First-principles data

r²SCAN gives monoclinic CoSn3Y3 (space group C2/m, monoclinic) an elastic constant (C11) of 137 GPa, an elastic constant (C12) of 45.2 GPa, an elastic constant (C13) of 25.5 GPa, an elastic constant (C22) of 121 GPa, an elastic constant (C23) of 66.3 GPa and an elastic constant (C33) of 132 GPa. r²SCAN+U gives triclinic LiMn2(PO4)2·2H2O (space group P1, triclinic) an electron effective mass of 11.00 electron masses. r²SCAN+rVV10 shifted to the HSE06 gap gives triclinic C16H14F6N4O6S2Te2 (space group P-1, triclinic) a refractive index at 589 nm (at 56° from a) of 1.68, a refractive index at 589 nm (at 37° from c) of 2.32 and a refractive index at 589 nm (at 21° from b) of 3.77. r²SCAN+rVV10 predicts that tetragonal Cl5CuRb2 (space group I4mm, tetragonal) has a mean Bader charge (Rb) of 0.87 e, a mean Bader charge (Cu) of 0.99 e and a mean Bader charge (Cl) of -0.55 e. r²SCAN predicts that rhombohedral InNi2RhSc4 (space group R-3m, rhombohedral) has an interband ε2 (0.5 eV) of 196, an interband ε2 (0.75 eV) of 59, an interband ε2 (1 eV) of 28, an interband ε2 (1.25 eV) of 16, an interband ε2 (1.5 eV) of 10 and an interband ε2 (2 eV) of 12. r²SCAN gives tetragonal H3NaO3Zn (space group P4_2bc, tetragonal) a shear modulus of 20.1 GPa, a Young's modulus of 51.9 GPa, a Poisson ratio of 0.29, a density of 3.05 g/cm³, a hydrostatic bulk modulus of 38.8 GPa and a universal anisotropy index of 0.36. r²SCAN gives hexagonal InNY3 (space group P6_3/mmc, hexagonal) an absorption of a small sphere in water (400 to 700 nm) of 19 μm²/μm³ and an absorption of a small sphere in water (700 to 1350 nm) of 5.7 μm²/μm³. r²SCAN predicts that orthorhombic NiTiZn (space group Cmcm, orthorhombic) has a mean Bader basin volume (Ti) of 10.2 Å³, a mean Bader basin volume (Ni) of 16.1 Å³ and a mean Bader basin volume (Zn) of 13.8 Å³.